Calculated properties

compound  symmetry  case  functional  result
(010)-oriented STO surface  P21/m  7.7 Å thick layer  hybrid DFT (HSE06)  mean nearest-neighbour distance 1.912 Å; slab thickness between the outermost nuclei 5.929 Å; minimum atomic pair distance r_min 1.717 Å
Ta2W2S7Se  Cm  sheet, 1 layer  rVV10  formation energy from the elements -0.9 eV per atom
Pb3P2Se6  P-3  -  DFT (r2SCAN)  cell volume per atom 29 Å³/atom
(001)-oriented TiVO4 surface  C2/m  18.5 Å thick layer  hybrid DFT (HSE06)  surface energy γ 0.7 J m-2